Calculated properties

We ran r2SCAN+U+rVV10 on orthorhombic MnBC₅O₅Cl₂ (Fdd2) and found that its C11 is 21.0 GPa, its C12 is 4.5 GPa, its C13 is 4.3 GPa, its C22 is 25.1 GPa, its C23 is 3.0 GPa and its C33 is 28.5 GPa.

We ran DFT (r2SCAN) on monoclinic Cs₂KAsO₄ (P2₁/m) and found that its mean Bader charge on cesium atoms is 0.86 e, its mean Bader charge on potassium atoms is 0.85 e, its mean Bader charge on arsenic atoms is 2.74 e and its mean Bader charge on oxygen atoms is -1.33 e.

We ran DFT (r2SCAN) on cubic Rh₂TiAl (Fm3̄m) and found that its Rh 4d PDOS at EF (states/eV/Rh atom) is 0.77, its Ti 3d PDOS at EF (states/eV/Ti atom) is 0.85 and its Al 3p PDOS at EF (states/eV/Al atom) is 0.32.

We ran r2SCAN+U on cubic Sr₄Ti₃NbO₁₂ (Im3̄m) and found that its average QTAIM atomic volume of Sr is 15.8 Å³, its average QTAIM atomic volume of Ti is 6.8 Å³, its average QTAIM atomic volume of Nb is 8.8 Å³ and its average QTAIM atomic volume of O is 12.8 Å³.